First-principles data

crystal; symmetry; method; remark; average volume per atom [A^3/atom]
MnFeAu2; Pmmm, orthorhombic; PET-OMat-S (machine-learned potential); doubtful: it relaxed to a cell whose proportions differ from the given one's by over 8%; 15.8
CoZrNi2Si4; Pm, monoclinic; SevenNet-l3i5 (machine-learned potential); doubtful: it relaxed to a cell whose proportions differ from the given one's by over 8%; 13.3
VNbO4; Cmmm, orthorhombic; MACE-MPA-0 (machine-learned potential); -; 11.6
BiTaTe4; Pmn2_1, orthorhombic; CHGNet 0.3.0+D3(BJ) (machine-learned potential); -; 29.8